First-principles data

PBEsol gives the (110) surface of LaHfRh2 (space group P4/mmm) (4.6 Å film) a surface formation energy of 1.2 J/m^2.
LDA predicts that the (0001) surface plane of Rh$_{3}$Ru (space group P6$_{3}$/mmc) (8.6 Å thick film) (remark: doubtful: it includes the strain energy of another functional's geometry) has a surface formation energy of 2.7 J/m^2.
r2SCAN gives the (100) surface plane of InPtRh$_{2}$ (space group I4/mmm) (6.0 Å thick film) a surface formation energy of 1.8 J/m^2.
PBEsol predicts that the (0001) surface plane of Co$_{3}$V (space group P6$_{3}$/mmc) (18.0 Å thick film) (remark: doubtful) has a surface formation energy of 3.0 J/m^2.